r2SCAN+rVV10 gives a surface Zr atom (bonded to 6 O and H, and to C of the adsorbate; 1.3 Å below the adsorbate-free surface's top heavy atom) beside intact adsorbed InMe3 on hydroxylated monoclinic ZrO2(-111), with 4.5 bridging OH per nm² (coverage 0.75 per nm²) (remark: a bond of the surface opens) a shortest Zr-O bond distance of 2.03 angstrom, a distance from Zr to its farthest bonded O neighbor of 2.22 angstrom, a Zr-H bond distance of 2.35 angstrom and a Zr–C bond length to the adsorbate of 2.79 angstrom.
BEEF-vdW on rev-vdW-DF2 geometries predicts that an ordered monolayer of the carboxylic acid C5H10O2 (R-COOH → RCOO* + H*, R = butyl, H* on a surface anion) on adsorbate-free rutile-type SnO2(110) (remark: not checked against measurements; sensitive to the slab's thickness; a small difference, which magnifies errors; at one density or more, not every molecule is bonded to the surface; at one density or more, protons moved, so the layer isn't quite the equation's product) has a ΔE_rxn per additional molecule for a coverage change from 3.11 to 4.66 nm⁻² (exothermic if negative) of -0.7 eV.
DFT (PBEsol) predicts that rutile-phase TiO2 containing 1 Pb in place of Ti and 2 F in place of O per 16 formula units (lowest arrangement found, stress-free, space group C2, the ideal rutile cell's axes a ≤ b, single domain at 0 K and fixed strain) (remark: the same calculation in r2SCAN+rVV10 missed its lab check; the rutile cell can't hold a distortion that may lower it; a very soft mode makes the permittivity uncertain along one axis; the cell is polar, so this may be a frozen ferroelectric's response; the gap is narrow, which makes responses unsure; undoped rutile TiO2 comes out much too soft) has an orientationally averaged static dielectric constant of 229, a static κ along the a axis of 169, a b-axis static k value of 169 and a static ε_r along c of 351.
HSE06 hybrid DFT gives silicon on the carbon site near the interface of SiO2 with the polar faces of 4H-SiC (model 3) (3.0 Å into the 4H-SiC from interface 2, the C face, (000-1), of 4H-SiC against SiO2, at a site bonded to 4 Si) (remark: one site in one model) a net magnetic moment (spin only) in charge state -1 of 1 μB, a d_min of the Si atom (bond to Si, q = -1) of 2.154 angstrom, a Q(Si) from IAO analysis, charge state -1 of -0.21 e and a highest Hirshfeld atomic spin density, on C, q = -1 of 0.48 μB.
r2SCAN+rVV10 gives a 4-atom Cu cluster on TiN(111) terminated by a complete NH layer at the positions of the next N layer (lowest flat-lying form) (remark: an idealized termination) a shortest Cu-Cu internuclear distance in the cluster of 2.48 angstrom, a shortest adsorbate–N(surface) distance of 1.90 angstrom, a net atomic charge summed over the cluster, Bader method of 2.00 e, a net spin magnetisation of the cluster by Hirshfeld partitioning of 0.0 μB and a metal–support adhesion energy of the whole cluster, with the free cluster held in its adsorbed shape (positive if bound) of 3.46 eV.
TASK gives P occupying a lattice site of Si with additional H near the interface between a film of HfO2 and its Si(001) substrate (3.1 Å into the Si from interface 1, the upper (001) face of Si against HfO2) (remark: one site in one model; one charge is only metastable; its depth differs with its charge; the same calculation in HSE06 missed its lab check) a thermodynamic transition level ε(+2/+1) relative to the Si valence band maximum of 2.14 eV, a thermodynamic transition level ε(+2/0) relative to the Si valence band maximum of 1.14 eV and a thermodynamic transition level ε(0/-2) relative to the Si valence band maximum of 1.58 eV.
rev-vdW-DF2 gives an ordered monolayer of the carboxylic acid C12H22O2 (R-COOH → RCOO* + H*, R = undec-10-enyl, H* on a surface anion) on adsorbate-free rutile-type TiO2(110) (2.61 molecules per nm², 1 per cell) (remark: this kind of calculation missed its lab check; sensitive to the slab's thickness; such tilts were far too large) a chain tilt with respect to the substrate normal of 64 deg.
r2SCAN on PBEsol geometries gives randomly placed W atoms on Al sites in Al3Sc (Pm-3m) (2.9 per 100 lattice sites, or 4% of the Al sites) a N(E_F) of 0.34 states/(eV atom).